DFT results

BaGe2Te5 [I-42m, #121] / r²SCAN+rVV10 / formation energy -0.4 eV per atom
HfO6TiTl4 [Amm2, #38] / r²SCAN / calculated Kane energy of the transition across the least direct gap 0.01 eV
AgMgGaSe3 [Cm] / r²SCAN+rVV10 / lattice thermal conductivity along a at 300 K by the Boltzmann equation in r2SCAN 1.18 W/(m K) / lattice thermal conductivity along b at 300 K by the Boltzmann equation in r2SCAN 2.05 W/(m K) / lattice thermal conductivity along c at 300 K by the Boltzmann equation in r2SCAN 1.17 W/(m K) / free path beyond which half of the heat is carried at 300 K by the Boltzmann equation in r2SCAN 14.4 nm / mean lattice thermal conductivity with one isotope of each element at 300 K by the Boltzmann equation in r2SCAN 1.52 W/(m K) / share of the heat-carrying phonons' scattering that is by four-phonon collisions at 300 K by the Boltzmann equation in r2SCAN 31.8 %
Be2GeO4(110) surface [I-42m, #121] / r²SCAN / surface energy 0.7 J/m²
CdSb2 [Pna21, #33], temperature: 300 / r²SCAN / lattice thermal conductivity along c at 300 K by the Boltzmann equation in r2SCAN 3.54 W/(m K)
O6SrTa2 [Amm2, #38] / r²SCAN / shear modulus 95 GPa / Young's modulus 240 GPa
Al2CTe [I-42d] / r²SCAN / density 4.31 g/cm³ / energy above competing phases 103 meV/atom / cohesive energy 4.53 eV/atom
Cs4CdGa12Sb6P4 [I-43m] / r²SCAN / bulk modulus 52 GPa
As4FO8Ta(001) surface [P4mm, #99] / r²SCAN / surface energy 0.2 J/m²
cubic perovskite BaO3Si / r²SCAN0 / electronic permittivity 3.90 / lowest optical vibration at Γ -74 cm⁻¹ / highest vibration at Γ, with the longitudinal shift 700 cm⁻¹
OsIrGeAs3 [Pm] / HSE / calculated band gap 0.4 eV
BO4W [I41/amd, #141], temperature: 300, grain: 20 / Boltzmann equation in r²SCAN+U / mean width of the phonons, as a share of their frequency, at 300 K by the Boltzmann equation in r2SCAN+U 0.60 % / share of the lattice thermal conductivity that is tunnelling between modes at 300 K by the Boltzmann equation in r2SCAN+U 1.00 %
Rb8In27Sb19 [C2] / r²SCAN+rVV10 / volume 35 Å³ per atom
Ag6MoO8Si [I41/amd, #141] / r²SCAN / formation energy -1.2 eV per atom
ordered Zr0.5Ti0.5Te2 [P2/m, #10] / r²SCAN+rVV10 / spin polarisation of the current, negative for the minority spin 0.00 % / root-mean-square Fermi velocity 4.03 10⁵ m/s / lowest plasma frequency of any direction 1.59 eV / resistivity times mean free path 43.9 10⁻¹⁶ Ω m² / resistivity times mean free path, along the best axis 33.3 10⁻¹⁶ Ω m² / resistivity times mean free path, along the worst axis 80.2 10⁻¹⁶ Ω m²
CdCsRbSnTe4(010) surface [I222, #23] / r²SCAN+rVV10 / surface energy 0.3 J/m²